Compound	Space group	Case	Functional	Result
PbCd4SeTe4	Fmmm	-	DFT-PBEsol	cell length a 6.012 Å; lattice parameter b 6.013 Å; length of lattice vector c 30.17 Å; theoretical density 7.591 g/cm3; avg. NN distance r_NN 2.954 Å; average distance from Pb to its 6 nearest neighbors 3.045 Å
orthorhombic NiPt4Co2Fe3	Pmm2, no. 25	Au_Pt defect (next to 8 Fe, 1 Ni and 3 Pt), 1 in 16	DFT-PBEsol	cell length a 2.648 Å; lattice parameter b 3.671 Å; length of lattice vector c 13.17 Å; ⟨d⟩ from the doped site to its 12 NNs 2.663 Å; per-atom volume change ΔV/V_0 0.327 %
monoclinic SnCu2S2Se	Cm, no. 8	-	DFT-r2SCAN	cell length a 6.729 Å; lattice parameter b 11.64 Å; length of lattice vector c 6.450 Å
AgBSe2	-	nanosheet	DFT-PBEsol	cell length a 4.392 Å; lattice parameter b 7.153 Å; thickness d from the bottommost to the topmost atom 3.210 Å
MgMn4O8	C2	-	DFT-PBEsol	cell length a 9.608 Å; lattice parameter b 5.516 Å; length of lattice vector c 6.275 Å
tetragonal CuSrAsF	P4/nmm, no. 129	-	DFT-r2SCAN	cell length a 4.104 Å; length of lattice vector c 8.634 Å; theoretical density 5.597 g/cm3; avg. NN distance r_NN 2.460 Å; minimum distance between any two atoms 2.431 Å
hexagonal Na3Ba3SbBi2	P-62m, no. 189	-	DFT-PBEsol	cell length a 8.525 Å; length of lattice vector c 5.074 Å; theoretical density 5.307 g/cm3; avg. NN distance r_NN 3.359 Å; average distance from Na to its 12 nearest neighbors 3.659 Å
AlFe2B2 MAB phase	-	Zn_Al defect, 10% Zn	DFT-PBEsol	cell length a 2.890 Å; lattice parameter b 10.99 Å; length of lattice vector c 2.799 Å; ⟨d⟩ from the doped site to its 2 NNs 2.252 Å; per-atom volume change ΔV/V_0 0.210 %
tetragonal Cu4CaSi3	P4/mmm, no. 123	-	DFT-r2SCAN	cell length a 4.010 Å; length of lattice vector c 7.532 Å
SrCa2Te3	P-3m1	Sb substituting for Te (next to 3 Ca and 3 Sr), 1 in 12	DFT-r2SCAN	cell length a 4.572 Å; length of lattice vector c 11.34 Å; ⟨d⟩ from the doped site to its 6 NNs 3.275 Å; per-atom volume change ΔV/V_0 0.175 %
hexagonal Sr3Ba3As4P2	P-62m, no. 189	-	DFT-r2SCAN	cell length a 8.413 Å; length of lattice vector c 6.419 Å
trigonal PtTaSe2Te2	P-3m1, no. 164	P_Se defect, 1 in 8	r2SCAN+rVV10	cell length a 3.708 Å; length of lattice vector c 12.03 Å; ⟨d⟩ from the doped site to its 3 NNs 2.396 Å; per-atom volume change ΔV/V_0 -2.645 %
Ag6Cu	R-3m	-	DFT-r2SCAN	cell length a 2.878 Å; length of lattice vector c 48.36 Å; theoretical density 10.21 g/cm3; avg. NN distance r_NN 2.794 Å; minimum distance between any two atoms 2.681 Å
monoclinic CdI3	C2, no. 5	Cl_I defect (site 2 of 4), 1 in 36	DFT-r2SCAN	cell length a 13.17 Å; lattice parameter b 6.915 Å; length of lattice vector c 9.381 Å; ⟨d⟩ from the doped site to its 2 NNs 2.651 Å; per-atom volume change ΔV/V_0 -1.081 %
rhombohedral AlZn2Y4Mg	R-3m, no. 166	La_Y defect (14-fold site), 1 in 16	DFT-r2SCAN	cell length a 5.163 Å; length of lattice vector c 25.36 Å; ⟨d⟩ from the doped site to its 14 NNs 3.424 Å; per-atom volume change ΔV/V_0 1.058 %
ZrWMo2S8	P-6m2	Se substituting for S (site 1 of 4), 1 in 24	r2SCAN+D3(BJ)	cell length a 3.265 Å; length of lattice vector c 24.77 Å; ⟨d⟩ from the doped site to its 3 NNs 2.539 Å; per-atom volume change ΔV/V_0 0.731 %
MoP2	Cmc21	Ta substituting for Mo, 1 in 12	DFT-r2SCAN	cell length a 3.181 Å; lattice parameter b 11.21 Å; length of lattice vector c 5.003 Å; ⟨d⟩ from the doped site to its 7 NNs 2.529 Å; per-atom volume change ΔV/V_0 0.736 %
cubic IrRuNbMg	F-43m, no. 216	-	DFT-r2SCAN	cell length a 6.245 Å
BaMgAu2Al2	P-3m1	La substituting for Ba, 1 in 9	DFT-r2SCAN	cell length a 4.498 Å; length of lattice vector c 7.834 Å; ⟨d⟩ from the doped site to its 14 NNs 3.590 Å; per-atom volume change ΔV/V_0 -1.302 %
zinc-blende HgSe	F-43m	Ni substituting for Hg, 1 in 16	DFT-r2SCAN	cell length a 6.132 Å; ⟨d⟩ from the doped site to its 4 NNs 2.370 Å; per-atom volume change ΔV/V_0 -2.471 %
MgIrP	P21/c	Pt substituting for Ir, 25% Pt	DFT-r2SCAN	cell length a 5.332 Å; lattice parameter b 5.176 Å; length of lattice vector c 7.577 Å; ⟨d⟩ from the doped site to its 3 NNs 2.369 Å; per-atom volume change ΔV/V_0 0.875 %
Ni3Nb	-	(001) surface slab, about 14 Å thick	DFT-PBEsol	cell length a 4.196 Å; lattice parameter b 5.048 Å; avg. NN distance r_NN 2.472 Å; thickness d from the bottommost to the topmost atom 11.79 Å
stannite SnCdCu2Te4	-	Mn_Cd defect, 1 in 4	DFT-r2SCAN	cell length a 6.239 Å; length of lattice vector c 12.34 Å; ⟨d⟩ from the doped site to its 4 NNs 2.751 Å; per-atom volume change ΔV/V_0 -0.729 %
orthorhombic RhIrGe4	Fddd, no. 70	-	DFT-PBEsol	cell length a 8.272 Å; lattice parameter b 8.344 Å; length of lattice vector c 11.82 Å